Simulation summary

Calculations on the reaction Cl* + H* → HCl(g) (recombinative desorption) at two neighbouring top atoms (Si-Cl and Si-H) on otherwise H-passivated Si(111) surface (in-plane supercell area 1.15 nm²) with r2SCAN+rVV10 (remark: not checked against measurements) yield a reaction energy with products at infinite separation of 3.20 eV, a reaction energy to the adsorbed products, before desorption of 3.13 eV and an energy of desorption of the gaseous product of 0.07 eV. Calculations on a C atom (in C4H12NSi; bonded to 3 H and C; one of 2 alike) of reacted SiH3(NEt2) (split into C4H12NSi (on Co and Si) and H (on Co and Si)) on bare CoSi2(111), ending in a Si-Co-Si trilayer (coverage 0.91 per nm²) with RPBE ΔSCF on r2SCAN+rVV10 geometries (remark: not checked against measurements; other products may be lower) yield a core-level C 1s binding-energy shift (relative to C bonded to 3 H and C in gaseous SiH3(NEt2), after adding the adsorbate-free surface's work function) of -0.65 eV. With LAK + Boltzmann transport with a constant relaxation time, we obtain for monoclinic Nb6C5 (space group C2/m) (r2SCAN structure, axes c < a < b) (remark: the same calculation in r2SCAN missed its lab check on Hall coefficients for a constant mean free path) a 295 K ordinary Hall coeff. (low field, avg. over directions, − for electrons, + for holes) of -1.81 ×10⁻¹⁰ m³/C. With LAK, we obtain for a stack of monoclinic ZrO2(010) between TiN(001) electrodes (at interface 2) (remark: one small model of the interface; the same calculation in HSE06 failed its lab check) an n-type Schottky barrier height (metal Fermi level to oxide CBM) of 0.38 eV. With r2SCAN+rVV10, we obtain for wurtzite AlN with Ca on 8.33% of the cation sites and Si on 8.33% of the cation sites ((0001) film at -1% biaxial strain, one quasi-random Al40Ca4Si4N48 cell, single domain) a clamped-ion term e33^(0) of -0.49 C/m2, an ionic contribution to the piezoelectric coefficient e33 of 1.81 C/m2 and a clamped-ion C33 of 468 GPa. Calculations on the reaction [C5H7O2]* + Hf(NMe2)4 → NMe2* + [C5H7O2]Hf(NMe2)3* (Hf(NMe2)4 = tetrakis(dimethylamido)hafnium) at a full inhibitor layer of acetylacetone (enol) (bound by Hacac + OH* → C5H7O2* + H2O; 3.1 per nm²) on amorphous Ta₂O₅ surface bearing 4.7 OH groups per nm² (1.27 nm² slab cell, gas phase at 10 Pa) with transition-state theory on rev-vdW-DF2//r2SCAN+rVV10 (remark: not checked against measurements; an unconfirmed saddle; one patch of a glass that a learned potential made; the slab has a lower form; with estimated vibrations) yield a log10 of the surface reaction rate constant relative to the adsorbed state, k in s⁻¹, T = 250 °C of -11.4. Calculations on a Hf atom (bonded to 4 F, and to N of the surface) of intact adsorbed HfF4 on β-Si₃N₄(0001) slab terminated by 6.0 NH₂ and 6.0 NH per square nanometer of surface (0.67 nm⁻² coverage) with r2SCAN ΔSCF on r2SCAN+rVV10 geometries (remark: not checked against measurements; less sure, as electrons probably drifted into a level that the hole pulls down; less sure for a transition metal in a compound) yield an EB(Hf 4f7/2) − EB(Hf 4f7/2 of Hf bonded to 4 F in gas-phase HfF₄) of -3.59 eV and a screening term in ΔEB(Hf 4f7/2) relative to Hf bound to 4 F in HfF₄(g) of -1.61 eV. With optB88-vdW//rev-vdW-DF2, we obtain for the reaction Ir(CH2CHCHCH2)Cp(g) + 2 HCHO(g) → Ir(s) + 9/2 C2H2(g) + 2 CO(g) + 3 H2(g) (remark: this method missed its lab check, putting depositions too far uphill) a ΔEel for the reaction of 9.27 eV, a Gibbs free energy of reaction at 200 °C and 1 bar partial pressure of each gas of 3.69 eV, a Gibbs free energy of reaction at 300 °C and 1 bar partial pressure of each gas of 2.71 eV and a Gibbs free energy of reaction at 400 °C and 1 bar partial pressure of each gas of 1.73 eV.